bare Cu(110), ordered monolayer of the thiol C10H5F17S (R-SH → RS* + ½ H2, R = 1H,1H,2H,2H-perfluorodecyl), 3.72 molecules per nm², 2 per cell by optB88-vdW on rev-vdW-DF2 geometries (remark: not checked against measurements; noisy by about 0.05 eV) => surface work function prior to functionalisation 4.76 eV